DFT results

Within r2SCAN+rVV10, AlI<sub>2</sub>Br (space group Cmc2<sub>1</sub>, No. 36) is found to have a calculated density of 3.86 g/cm³, a signed distance to the hull of all other phases (positive above) of 41 meV/atom and a cohesive energy of the solid of 2.90 eV/atom.
Within HSE06, of the electrons alone, at long wavelengths, NaTaB<sub>2</sub>O<sub>6</sub> (space group Cm, No. 8) is found to have a birefringence of 0.133 and a real part of the refractive index of 1.678.